Computed values

* a-InGaZnO4 (cooling rate 3 K/ps), Ga atom (bonded to 5 O at 1.89 to 1.99 Å), defect-free, melt-quenched sample 4: r2SCAN meta-GGA (remark: such values missed their lab check; a learned potential made the glass) ⁷¹Ga QCC (C_Q) 14.9 MHz, quadrupolar asymmetry 0.88